Simulation summary

C6H16I2N2Pd in C2/c was studied in vdW-DF-cx, where its theoretical smallest valence-to-conduction band gap at the same k-point equals 1.591 eV.
Ba2MgCdAs4 in I-4m2, #119 was studied in GGA-PBEsol, where its formation enthalpy equals -0.7 eV/atom.
Ni8In in I4/mmm, #139 (magnetic ordering: ferromagnetic) was studied in GGA-PBEsol, where its volume per atom equals 11 Å³/atom.
VIr4Pd3 in I4/mmm, #139 (lattice parameters set to VIr4Ni3 values) was studied in v2-sregTM, where its density of states within about 0.2 eV of the Fermi energy equals 0.771 states/eV per atom.
BaNbAs2 in P6_3/mmc, #194 was studied in HSE, where its density of states within about 0.2 eV of the Fermi energy equals 0.487 states/eV per atom.
Mg4Ta4FeRu3Ni4 in P-43m, #215 was studied in PET-OMat-S (machine-learned potential), where its polycrystalline P-wave velocity equals 4.913 km/s, its polycrystalline shear wave velocity equals 2.368 km/s and its Debye temperature derived from elastic moduli equals 324.4 K.
Nb2Mo2AgCu3 in P4mm, #99 (+1.6% equibiaxial strain in (001)) was studied in LDA, where its density of states within about 0.2 eV of the Fermi energy equals 0.778 states/eV per atom.
Ag2CoSnS4 in I-4, #82 (under biaxial strain of +1% in the (001) plane, other dimensions fixed) was studied in r²SCAN, where its magnetic moment equals 0.0 Bohr magnetons per atom.